First-principles data

Q: What does optB88-vdW on rev-vdW-DF2 geometries give for an ordered monolayer of the thiol C8H18S (R-SH → RS* + ½ H2, R = octyl) on bare Cu(100) substrate (5.26 molecules per nm², 2 per cell) (remark: not checked against measurements; without the metal adatoms that real thiolates bind)?
A: The SAM formation energy per molecule vs the unfunctionalized surface and gas-phase precursor (negative if exothermic) is -2.21 eV.